With r2SCAN+rVV10, we obtain for a single Mo adatom on Al(111) with 0.25 ML Bi substituted into the top layer (remark: a lower site may have been missed; the adatom is metastable, as it's lower once it enters or rearranges the surface; the adatom is partly embedded, or the surface buckles under it; the added element's arrangement is assumed) an adatom–surface-atom exchange energy of -1.818 eV. With DD-r2SCAN, we obtain for S on the O site neighboring S on the O site in wurtzite ZnO (space group P63mc, #186) (lowest-energy configuration for each charge state) (remark: not checked against measurements) a lowest principal value of the force dipole tensor at defect charge q = +2, Fermi level at the top of the valence band (positive when it dilates the crystal) of 20.8 eV, an intermediate principal component of the defect elastic dipole in charge state +2, Fermi energy at the valence-band maximum, positive for a defect that expands the host of 30.4 eV and a highest principal component of the elastic dipole tensor, P_max (charge state +2, Fermi level at the valence band maximum, positive for expansion of the host) of 32.8 eV. Calculations on an O atom (bonded to 3 Al at 1.78 to 1.95 Å; 2.8 Å from the defect's centre; 2.8 Å into the amorphous Al2O3 from the interface) at an O vacancy (charge 0; 4.2 Å into the amorphous Al2O3 from the interface) in a stack of a-ZrO2/a-Al2O3 stack with r2SCAN ΔSCF on HSE06 geometries (remark: atoms' shifts narrowly missed their lab check; one small model of the interface) yield a defect-induced shift in the O 1s binding energy of the same atom of 0.03 eV. With HISS + one-dimensional multiphonon theory with HSE06 coupling, we obtain for W on the Hf site in polar orthorhombic HfO2 (space group Pca21, #29) (spin state with total moment 3 μB for defect charge -1 and 2 μB for defect charge -2) (remark: one charge is never the lowest (negative U); from an extrapolated curve; such values missed their lab check badly, and real capture can be far faster) an electron capture cross section by direct multiphonon emission at 300 K for the defect in charge state -1 of 2.6e-17 cm². Calculations on Sc on the Pb site in B1 PbS (using elemental reference phases for the atomic chemical potentials) with r2SCAN+rVV10 with HSE06 band edges (remark: not checked against measurements) yield a defect formation enthalpy with the Fermi energy at midgap of -3.50 eV and a most stable charge state with the Fermi level at midgap of 1 e. Calculations on an extra In atom in amorphous Ni50Zr50 (relaxed from the largest voids, mean over sites) with r²SCAN (remark: not checked against measurements; a learned potential made the glass) yield a heat of solution relative to bulk In of -0.11 eV and a transition-state solution energy for the easiest hop, relative to bulk indium of 1.15 eV. Calculations on B on the C site neighboring Sc on the Si site in 4H-SiC (4H polytype, charge -1, spin 1/2, on the hexagonal site of C and the quasi-cubic site of Si, about Cs symmetry, nucleus: Si with 3 C at 1.88 to 1.89 Å and 1 B at 1.90 Å, 1.9 Å from the atom with the most spin, mean of 2 alike) with r2SCAN on HSE06 geometries yield a site spin magnetisation (Voronoi-cell integration) of 0.007 electrons. With rev-vdW-DF2//r2SCAN+rVV10, we obtain for the etch step (*O)SiF3 + HF(g) → *OH + SiF4(g) (HF breaking the last Si-O back bond, with a neighbouring group of the surface as the proton's relay; once the site has reacted with 2 HF) on α-quartz SiO2(10-10) surface with 7.6 vicinal Si-OH groups per nm² (lateral cell size: 1.31 nm²) (remark: r2SCAN+rVV10 missed its lab check on barriers; a higher saddle may lie on the way; other bonds change too; the saddle covers only a later part of the step) a forward barrier from the adsorbed state of 0.68 eV and an E(TS) − E(separated reactants) of 0.11 eV.